| Compound | Symmetry | Case | Method | Remark | Result |
|---|---|---|---|---|---|
| As$_2$GaIn$_3$Sb$_2$ | R3m | - | SevenNet-l3i5 (machine-learned potential) | - | energy of formation -0.2 eV per atom |
| ordered PtSn$_{0.5}$Si$_{0.5}$ | Pmn2$_1$ | - | rev-vdW-DF2 | - | energy of formation -0.5 eV per atom |
| B2 nickel monoaluminide | - | +4.5% shear, axes [110] and [001] | DFT (PBEsol) | - | density of states within about 0.2 eV of the Fermi level 0.411 states/eV per atom; mean Fermi velocity 7.318 10⁵ m/s; energy relative to the unstrained cell 9.404 meV/atom; shear stress 5.730 GPa |
| Pd3Ni3In2Sb2 | Pmm2 | - | DFT (PBEsol) | - | lattice constant a 4.192 Å; lattice constant b 5.375 Å; lattice constant c 7.533 Å; density 9.477 g/cm³; mean distance to the nearest neighbour 2.564 Å |
| ordered Ge$_{2.5}$Si$_{0.5}$N$_4$ | F$\bar{4}$3m | uniaxial strain ε = +3% along [111] | DFT (PBEsol) | - | lattice constant a 8.216 Å; density 6.032 g/cm³; mean distance to the nearest neighbour 1.897 Å; shortest distance from N to its first shell of neighbours 1.819 Å; longest distance from N to its first shell of neighbours 2.028 Å; mean transverse strain -0.359 % |
| KLaSn2O6 | P4/mmm | - | TPSS | doubtful: it includes the strain energy of another functional's geometry | energy of formation -2.2 eV per atom |
| WMo2ReS8 | P3m1 | - | DFT-LDA | - | net moment 0.0 μB per atom |
| Mo$_2$SSe$_7$W$_2$ | Pm | - | r2SCAN+D3(BJ) | - | lattice constant a 5.685 Å; lattice constant b 3.283 Å; lattice constant c 12.98 Å; density 7.845 g/cm³; mean distance to the nearest neighbour 2.496 Å; β of the conventional cell 90.01 ° |
| As$_2$Mg$_4$O$_9$ | P$\bar{3}$ | P$\bar{3}$ ordered phase, 67% dissimilar pairs | HSE06+D3(BJ)-ATM | - | calculated band gap 2.9 eV |
| Ga3AlAsSb3 | P3m1 | - | DFT (PBEsol) | - | calculated band gap 0.0 eV |
| boron nitride (BN) | P$\bar{6}$m2 | biaxial ε$_∥$ = +3%, (0001) plane | DFT-LDA | doubtful | hole mass (harmonic mean over directions) 0.918 m_e |
| γ-indium(II) selenide | R3m | uniaxial strain ε = +2.25% along [11$\bar{2}$0] | PET-MAD-S 1.6+D3(BJ) (machine-learned potential) | - | volume 30 Å³ per atom |